First-principles data

With PBEsol, we obtain for Al replacing Ti at the (011) twin boundary of C54-type TiSi₂ (areal solute density 0.88 atoms/nm², lattice parameters ordered a < b < c) (remark: not checked against measurements) a segregation energy relative to the equivalent site in bulk TiSi₂ (negative if bound), most stable site of -0.53 eV.